First-principles data

We ran GGA-PBEsol on Ta3NbO6 (P-1) (+2.4% strain applied along the [100] axis) and found that its hole conductivity effective mass (directional harmonic mean) is 2.655 m_e, its strain-induced change in total energy is 5.502 meV per atom and its uniaxial stress (tension positive) is 5.573 GPa.

We ran r²SCAN on AlGaSSe2 (Cm) (Cm order with 57% unlike pairs) and found that its hole conductivity effective mass (directional harmonic mean) is 1.184 m_e and its relative energy E_rel (reference: Cc ordering) is -1.039 meV per atom.

When CaAu2GeS2Se2 (C2) is calculated with LDA, the hole conductivity effective mass (directional harmonic mean) is 0.624 m_e.

When CTe2 (carbon ditelluride) (Pbcn) (+1.2% biaxial strain parallel to (001)) is calculated with HSE06+D3 (remark: doubtful), the hole conductivity effective mass (directional harmonic mean) is 0.527 m_e.

We ran r²SCAN on Au3AsS4 (Pmn21) (remark: doubtful: the gap is so narrow that the bands may be inverted) and found that its hole conductivity effective mass (directional harmonic mean) is 0.455 m_e.

We ran GGA-PBEsol on Na4K2I5Cl (C2/m) and found that its hole conductivity effective mass (directional harmonic mean) is 0.899 m_e.

We ran r2SCAN+D3(BJ) on HfZr2S6 (C2/m) and found that its hole conductivity effective mass (directional harmonic mean) is 0.792 m_e.

We ran SCAN on CsKPH5 (Cm) and found that its hole conductivity effective mass (directional harmonic mean) is 1.658 m_e.

We ran GGA-PBEsol on CaMgC2N4 (R-3m) and found that its hole conductivity effective mass (directional harmonic mean) is 1.093 m_e, its modulus of rigidity (Hill average) is 20.90 GPa, its VRH Young's modulus is 58.01 GPa, its elastic stiffness coefficient c11 is 111.3 GPa and its elastic stiffness coefficient c12 is 45.56 GPa.

When PtS (platinum(II) sulfide) (P42/mmc) (+1.5% biaxial strain in (001), no Poisson relaxation) is calculated with rSCAN (remark: doubtful), the hole conductivity effective mass (directional harmonic mean) is 0.497 m_e.

We ran HSE on CrBrI2 (Cmcm) (remark: not the ground state; doubtful) and found that its hole conductivity effective mass (directional harmonic mean) is 1.399 m_e.

When P4SO6 (P21/c) (pressure: 3 GPa) is calculated with rVV10, the hole conductivity effective mass (directional harmonic mean) is 0.696 m_e.